Simulation summary

Calculations on neutral antisite S on the Sb sublattice (site 2 of 4) in Sb<sub>4</sub>SSe<sub>3</sub>Te<sub>2</sub> (Cm) (30-atom cell, from the pure elements) with r2SCAN+D3(BJ) yield a formation energy of 1.5 eV.